DFT results

crystal, space group, case, theory, minimum optical phonon frequency ω_min at the Γ point (imaginary modes negative) [cm-1]
rhombohedral B₂NP, "R3m, no. 160", "+1.5% biaxial strain parallel to (0001), zero out-of-plane strain", SevenNet-l3i5 (machine-learned potential), 178.0
MAX-phase Nb₂GeC, -, -, r2SCAN, 104.5